Simulation summary

At the r²SCAN+D3(BJ) level, Mo3S3Se2Te in Cm shows an atomic volume of 20.0 Å³ per atom.